| formula | space group | case | functional | remark | result |
|---|---|---|---|---|---|
| orthorhombic ordered Cd₀.₂₅Zn₀.₇₅S | Amm2 | - | PW91 | - | hole effective mass (harmonic mean over directions) 0.487 mₑ |
| orthorhombic HfSnS₄ | Imma | -0.75% biaxial strain parallel to (010) | PBE | doubtful: the gap is so narrow that the bands may be inverted | hole effective mass (harmonic mean over directions) 0.310 mₑ |
| TiSi2GeO8 | P-1 | - | LDA | - | hole effective mass (harmonic mean over directions) 1.476 mₑ |
| Hf4Se7Te | Pm | +2% biaxial strain in the (001) plane | PBE+D3(BJ) | - | E(ε) − E(0) 7.142 meV/atom; average in-plane normal stress (+ tensile, − compressive) 2.201 GPa |
| tetragonal BaTi₂Sb₂S | P4/mmm | - | PBEsol | - | atomic volume 23.7 Å3/atom |
| TiPt3SSe7 | P3m1 | +1.2% biaxial strain in the (11-20) plane | PBE+D3(BJ) | - | lattice parameter a 3.725 Å; c 20.64 Å; crystal density 8.227 g/cm^3; mean NN distance 2.512 Å; minimum distance from Ti to its nearest neighbors 2.470 Å; maximum first-shell Ti–neighbour separation r_max 2.643 Å |
| monoclinic Si₃C₅ | Cm | - | rev-vdW-DF2 | - | crystal density 2.587 g/cm^3; mean NN distance 1.592 Å; lattice parameter a 11.83 Å; unit-cell parameter b 3.015 Å; c 5.206 Å; lattice angle β of the conventional cell 93.69 degrees |
| NbWTe₄ | - | atomically thin sheet | r2SCAN | doubtful: it includes the strain energy of another functional's geometry | formation enthalpy -0.28 eV/atom |
| TlPbCl2Br | Pmma | - | PBEsol | - | maximum first-shell Cl–neighbour separation r_max 3.330 Å |
| Cs2SeBr6 | Fm-3m | +1% biaxial strain in the (001) plane | PBE | - | calculated bandgap 1.50 eV |
| tetragonal YNi₂Si₂ | I4/mmm | external pressure of 4 GPa | PBEsol | - | dilatation ΔV/V -2.519 % |
| LaAlPb | I41md | - | PET-OMat-S (machine-learned potential) | without LO-TO splitting | highest optical phonon frequency at Γ 288 cm^-1 |
| orthorhombic MoReS₂Te₂ | Imm2 | - | PBE | - | maximum first-shell S–neighbour separation r_max 2.360 Å |
| rhombohedral HfZr₃C₃N | R3m | +2.4% biaxial strain parallel to (0001), zero out-of-plane strain | MS2 | - | density of electronic states g(E) within roughly 0.2 eV on either side of the Fermi level 0.151 states/eV per atom |
| monoclinic Ca₂Mg₂Fe₆O₁₃ | Pm | - | PBE+U | - | formation enthalpy -2.04 eV/atom |
| cubic LiLaHfTiO₆ | F4̄3m | - | PBEsol | doubtful | hole effective mass (harmonic mean over directions) 1.411 mₑ |